DFT results

With r2SCAN+U, we obtain for Mg4W2O9 in C2/c a magnetic moment on the tungsten atom of 0.39 μ_B. With DFT (r2SCAN), we obtain for the lanthanum rhodium indium germanide La<sub>2</sub>Rh<sub>4</sub>InGe<sub>3</sub> in P-4m2, no. 115 a Fermi-level DOS projected onto La 5d orbitals (per eV per La atom) of 0.82, a Fermi-level DOS projected onto La 4f orbitals (per eV per La atom) of 0.10, a Fermi-level DOS projected onto Rh 4d orbitals (per eV per Rh atom) of 0.54, a Fermi-level DOS projected onto In 5s orbitals (per eV per In atom) of 0.058, a Fermi-level DOS projected onto In 5p orbitals (per eV per In atom) of 0.54 and a Fermi-level DOS projected onto Ge 4s orbitals (per eV per Ge atom) of 0.056. With DFT (r2SCAN), we obtain for the magnesium palladium hydride Mg<sub>2</sub>PdH<sub>4</sub> in C2/c, no. 15 a Bader partial charge averaged over Mg sites of 1.66 e, a Bader partial charge averaged over Pd sites of -1.01 e and a Bader partial charge averaged over H sites of -0.58 e. With DFT (r2SCAN), we obtain for SrBi<sub>4</sub>Si<sub>3</sub>O<sub>13</sub> in P6<sub>3</sub>, no. 173 a ratio of bulk to shear moduli (K/G) of 1.60, a longitudinal sound velocity of 4.53 km/s, a transverse wave speed c<sub>T</sub> of 2.65 km/s, a Debye velocity of 2.94 km/s, a θ<sub>D</sub> of 363 K and a minimum lattice thermal conductivity of 0.94 W/mK. Calculations on Bi<sub>2</sub>InSe<sub>4</sub>Cl in C2/m, no. 12 with r2SCAN+rVV10 yield a C<sub>46</sub> of 0.1 GPa. With r2SCAN+rVV10, we obtain for K3OI in Pm-3m a Bader partial charge averaged over K sites of 0.78 e, a Bader partial charge averaged over O sites of -1.53 e and a Bader partial charge averaged over I sites of -0.82 e. Calculations on the cesium bismuth sulfide CsBiS<sub>2</sub> in R-3m, no. 166 with hybrid DFT (HSE06) yield a calculated E<sub>g</sub> (direct) of 2.37 eV, a calculated fundamental gap including spin–orbit effects of 1.41 eV and a calculated E<sub>g</sub>^dir (with SOC) of 1.81 eV. In experiments on CsBiS2 (β, CsSbS2 type, P21/c), the band gap is 1.43 eV. Calculations on the palladium gold antimonide Pd<sub>3</sub>Au<sub>2</sub>Sb<sub>2</sub> in C2/m, no. 12 with DFT (r2SCAN) yield an unscreened free-electron (Drude) plasma energy of 5.43 eV, a lowest unscreened intraband plasma energy over electric-field directions of 3.60 eV, a lowest plasmon frequency of 12.52 eV, a localized surface plasmon resonance quality factor −ε<sub>1</sub>/ε<sub>2</sub> at 633 nm of 0.26, an α<sub>s</sub> (opaque sample) of 38 % and a light transmittance τ<sub>v</sub> of a 10 nm layer of 26 %. Calculations on the lithium niobium oxide Li<sub>7</sub>NbO<sub>6</sub> in R3, no. 146 with DFT (r2SCAN) yield a bulk modulus of 102 GPa. With DFT (r2SCAN), we obtain for RbBiF6 in R-3 a hole effective mass in the ab plane of 14 mₑ and a m*<sub>h</sub>,∥c of 33 mₑ. Calculations on the Li-Sn compound Li<sub>5</sub>Sn<sub>2</sub> in R-3m, no. 166 with DFT (r2SCAN) yield a density of states at the Fermi level with spin-orbit coupling of 0.16 per eV per atom. Calculations on the platinum tin antimonide Pt<sub>7</sub>SnSb<sub>2</sub> in I4/mmm, no. 139 with DFT (r2SCAN) yield a heat of formation of -0.34 eV atom⁻¹. With DFT (r2SCAN), we obtain for the niobium iron germanide NbFe<sub>6</sub>Ge<sub>6</sub> in P6/mmm, no. 191 a G-modulus of 91.5 GPa, a modulus of elasticity in tension of 228 GPa, a Poisson ratio (ν) of 0.24, a ρ of 8.11 g cm⁻³, a bulk modulus of 148 GPa and a universal anisotropic index of 0.16. With r2SCAN+rVV10, we obtain for the palladium indium antimonide Pd<sub>4</sub>InSb<sub>12</sub> in Im-3, no. 204 a free-carrier plasma frequency of 3.66 eV, a root-mean-square Fermi velocity of 4.70 ×10⁵ m/s and a bulk resistivity × electron mean free path of 18.5 ×10⁻¹⁶ Ω m². Calculations on the barium zirconium oxide BaZrO<sub>3</sub> in I4/mcm, no. 140 with DFT (r2SCAN) yield a size of the Zr NMR quadrupolar coupling C<sub>Q</sub> of 0.035 MHz and a highest NQR transition frequency for Zr of 0.011 MHz. With DFT (r2SCAN), we obtain for the hafnium titanium carbide HfTi<sub>2</sub>C<sub>3</sub> in P-3m1, no. 164 a Fermi-level DOS projected onto Hf 5d orbitals (per eV per Hf atom) of 0.079, a Fermi-level DOS projected onto Ti 3d orbitals (per eV per Ti atom) of 0.13 and a Fermi-level DOS projected onto C 2p orbitals (per eV per C atom) of 0.14. With DFT (r2SCAN), we obtain for orthorhombic SrAcPt2 in Amm2 a density of states at the Fermi level with spin-orbit coupling of 0.48 per eV per atom. With r2SCAN+U, we obtain for the sodium titanium fluoride NaTiF<sub>4</sub> in Pbcn, no. 60 a m<sub>e</sub>* (DOS) of 26 mₑ, an effective density of states at the conduction band edge at room temperature of 3.4e+21 per cm³, a CB1–CB2 separation within the CBM spin channel of 0.00 eV, an effective hole mass of 25 mₑ, an effective hole mass for density of states calculations of 22 mₑ and a N<sub>v</sub> at room temperature of 2.6e+21 per cm³. Calculations on SrGa<sub>2</sub>SiO<sub>6</sub> in C2/c, no. 15 with DFT (r2SCAN) yield a size of the Ga NMR quadrupolar coupling C<sub>Q</sub> of 36.2 MHz, a highest NQR transition frequency for Ga of 19.9 MHz, an electric field gradient (EFG) V<sub>zz</sub> at silicon nuclei of 0.82 ×10²¹ V/m² and an EFG asymmetry parameter η at the Si site of 0.99. Calculations on the Ca-Pd compound CaPd in Cmcm, no. 63 with DFT (r2SCAN) yield a volume of 23.2 Å3/atom. Calculations on Ir2Zn11 in I-43m with DFT (r2SCAN) yield an ε″ (interband, 0.5 eV) of 57, an ε″ (interband, 0.75 eV) of 23, an ε″ (interband, 1 eV) of 11, an ε″ (interband, 1.25 eV) of 11, an ε″ (interband, 1.5 eV) of 14 and an ε″ (interband, 2 eV) of 29. Calculations on Sc5AsTe5 in C2/m with hybrid DFT (HSE06) yield a calculated fundamental gap including spin–orbit effects of 0.00 eV. With DFT (r2SCAN), we obtain for La8Ir5Pt in I-4 a density of states at the Fermi level with spin-orbit coupling of 0.47 per eV per atom and an E<sub>coh</sub> with spin-orbit coupling of 5.65 eV atom⁻¹. Calculations on Nb<sub>3</sub>VC<sub>2</sub>P<sub>2</sub> in P3m1, no. 156 with DFT (r2SCAN) yield a bulk modulus of 232 GPa. With DFT (r2SCAN), we obtain for the Sr-La-Cu compound Sr<sub>2</sub>LaCu<sub>6</sub> in P6/mmm, no. 191 a C<sub>11</sub> of 92.2 GPa, a C<sub>12</sub> of 53.7 GPa, a C<sub>13</sub> of 41.9 GPa, a C<sub>33</sub> of 65.6 GPa and a C<sub>44</sub> of 22.0 GPa. Calculations on the barium iridium silicide BaIr<sub>2</sub>Si<sub>2</sub> in Fddd, no. 70 with DFT (r2SCAN) yield a product of resistivity and electron mean free path along the least favourable axis of 36.8 ×10⁻¹⁶ Ω m². With r2SCAN+rVV10, we obtain for C<sub>6</sub>H<sub>14</sub>CuN<sub>8</sub>O<sub>10</sub> in P-1, no. 2 an electric field gradient (EFG) V<sub>zz</sub> at copper nuclei of -15.6 ×10²¹ V/m², an EFG asymmetry parameter η at the Cu site of 0.00, a size of the Cu NMR quadrupolar coupling C<sub>Q</sub> of 82.8 MHz and a highest NQR transition frequency for Cu of 41.4 MHz. Calculations on the Zr-Pt-Au compound ZrPt<sub>2</sub>Au in I4/mmm, no. 139 with DFT (r2SCAN) (remark: metallic, and in good metals electrons carry most of the heat) yield a ratio of bulk to shear moduli (K/G) of 2.48, a longitudinal sound velocity of 4.43 km/s, a transverse wave speed c<sub>T</sub> of 2.27 km/s, a Debye velocity of 2.54 km/s, a θ<sub>D</sub> of 295 K and a minimum lattice thermal conductivity of 0.76 W/mK. Calculations on EuAmZrVO<sub>6</sub> in Cm, no. 8 with r2SCAN+U yield a product of resistivity and electron mean free path along the least favourable axis of 143 ×10⁻¹⁶ Ω m² and a spin polarisation of the current of 100 %. With DFT (r2SCAN), we obtain for the Zr-Pt-In compound ZrPt<sub>12</sub>In<sub>3</sub> in P4/mmm, no. 123 a heat of formation of -0.63 eV atom⁻¹. Calculations on the strontium calcium zinc germanide SrCaZnGe in F-43m, no. 216 with hybrid DFT (HSE06) yield a calculated band-gap energy of 0.10 eV. With r2SCAN+rVV10, we obtain for C<sub>12</sub>H<sub>8</sub>FN<sub>2</sub>O<sub>2</sub>V in P-1, no. 2 a H–C nearest-neighbor distance of 1.08 Å, a N–C nearest-neighbor distance of 1.32 Å, a C–C nearest-neighbor distance of 1.36 Å, a V–O nearest-neighbor distance of 1.62 Å and a V–F nearest-neighbor distance of 1.81 Å.